Simulation summary

## silver metasilicate (No. 19), temperature: 300
DFT (r2SCAN) results
κ$_L$ along the highest-κ direction at 300 K (r2SCAN, BTE): 1.17 W m-1 K-1
κ$_L$ (avg., isotopically pure, 300 K, r2SCAN-BTE): 0.96 W m-1 K-1
r2SCAN BTE 4ph share of heat-carrying phonon scattering at T = 300 K: 10.8 %
cutoff MFP giving half of the total lattice thermal conductivity at 300 K by the BTE with the r2SCAN meta-GGA: 13.1 nm
r2SCAN phonon thermal conductivity in the a direction at 300 K from Boltzmann transport theory: 0.97 W m-1 K-1
κ$_{ph}$(300 K) parallel to b from the Peierls–Boltzmann equation at the r²SCAN level: 0.70 W m-1 K-1